Calculated properties

When CsI2 (space group C2/m) is calculated with HLE16, the computed minimum vertical band gap is 1.733 eV.
We ran GW (G0W0 from r2SCAN) on BeHg2ZnTe4 (space group R3m) (+1.2% biaxial strain in the (10-10) plane) and found that its computed minimum vertical band gap is 0.704 eV.
We ran DFT-PBEsol on KTlO2 (space group R-3m) and found that its computed minimum vertical band gap is 1.066 eV.
We ran MS-PBEl on GaAlSe3 (space group R3c) and found that its computed minimum vertical band gap is 0.598 eV.
When NaCd2AlS4 (space group I-42m) is calculated with vdW-DF3-opt2, the computed minimum vertical band gap is 1.874 eV.
We ran DFT-HSE06 on MgCd3SeTe3 (space group P3m1) (-1.5% axial strain in the [11-20] direction) and found that its computed minimum vertical band gap is 1.353 eV, its strain energy Es is 0.967 meV atom⁻¹ and its stress along the uniaxial loading direction (positive for tension) is -0.618 GPa.
When CaO (space group P63/mmc) is calculated with DD-PBE0, the computed minimum vertical band gap is 6.154 eV. As measured, CaO (NaCl structure, Fm-3m) has a smallest direct gap of 6.88 eV (2 K, at X).
When SrCa2SSe2 (space group Immm) ((001) in-plane biaxial strain of -3.6%, no out-of-plane cell relaxation) is calculated with DFT-HSE06, the computed minimum vertical band gap is 3.431 eV, the strain energy Es is 29.09 meV atom⁻¹ and the mean in-plane stress (negative in compression) is -5.281 GPa.